Q: What does r²SCAN on r²SCAN+rVV10 geometries give for the reaction Hf-O + H2S → Hf-SH + H-O of one molecule with one Hf-O bond in HfSiO₄ with an amorphous structure (for one representative 2.06 Å Hf–O bond, attacked Hf coordinated by 6 O, leaving O by 3 Hf, at 111° and 115° to the breaking bond) (remark: not checked against measurements; a learned potential made the glass; other bonds change too; the search is unsure in glasses with a metal)?
A: The initial-state energy (molecule next to the bond) referenced to the free gas and the bare glass is 1.19 eV.

Q: What does r²SCAN+rVV10 give for the reaction Si-H + HBr → Si-Br + H2 of one molecule with one Si-H bond in amorphous SiC:H with a hydrogen content of 42 at.% (simulation cell Si₄₀C₄₄H₆₀) (typical Si–H bond of 1.48 Å, attacked Si: 1 H, 1 C, 2 Si, leaving H: 1 Si) (remark: not checked against measurements; the glass is a bond-switching model; other bonds change too; the molecule is no longer intact at the start; includes a lasting rearrangement of the glass)?
A: The initial-state energy (molecule next to the bond) referenced to the free gas and the bare glass is -0.24 eV.

Q: What does r²SCAN on r²SCAN+rVV10 geometries give for the reaction Si-CH3 + H2S → Si-SH + CH4 of one molecule with one Si-CH3 bond in porous low-k organosilicate glass (SiCOH) with two methyl groups per three Si atoms (simulated as Si₂₇C₁₈O₄₅H₅₄) (at one 1.84 Å bond picked as typical, with the attacked Si bonded to O at 1.62, O at 1.62, O at 1.64 and C at 1.84 Å, and the leaving C to H at 1.09, H at 1.09, H at 1.10 and Si at 1.84 Å at angles of 111°, 111° and 111° to the bond) (remark: not checked against measurements; the glass is a bond-switching model)?
A: The initial-state energy (molecule next to the bond) referenced to the free gas and the bare glass is -0.15 eV.